| formula | space group | system | method | remark | result |
|---|---|---|---|---|---|
| 8H-silicon carbide | - | uniaxial strain ε = -1.5% along [1-100] | GFN1-xTB (tight binding) | - | E_strain 2.826 meV atom⁻¹; stress along the uniaxial loading direction (positive for tension) -5.347 GPa |
| KAsF6 (potassium hexafluoroarsenate) | R-3 | uniaxial strain ε = -3% along [0001] | DFT (LDA) | - | E_strain 2.993 meV atom⁻¹; stress along the uniaxial loading direction (positive for tension) -2.797 GPa |
| tetragonal yttrium disilicide | - | uniaxial strain ε = -3% along [100] | r2SCAN+D3(BJ)-ATM+SOC | doubtful | E_strain 2.842 meV atom⁻¹ |
| GePTe3 | R-3 | +3% biaxial strain in the (0001) plane | rVV10 | - | E_strain 11.19 meV atom⁻¹; mean biaxial stress (tension positive) 1.866 GPa |